First-principles data

tetragonal SrNbO3, neutral vacant O site (VO) (6-fold site), supercell size: 40 atoms
functional: HSE06
D(E) averaged from about 0.4 eV below to about 0.4 eV above E_F: 0.247 states/eV per atom

Mg2PtH4 (space group Fmmm, No. 69)
functional: r2SCAN
D(E) averaged from about 0.4 eV below to about 0.4 eV above E_F: 0.086 states/eV per atom

HfTiPd4Al2 (space group P-6m2), Si substituting for Al, 1 in 8
functional: HSE06
D(E) averaged from about 0.4 eV below to about 0.4 eV above E_F: 0.405 states/eV per atom

Ta2Ru3Pd3 (space group Pmmm, No. 47), Ni replacing Pd (NiPd) (next to 2 Pd, 6 Ru and 4 Ta), sublattice concentration 1/12
functional: r²SCAN+rVV10
D(E) averaged from about 0.4 eV below to about 0.4 eV above E_F: 0.674 states/eV per atom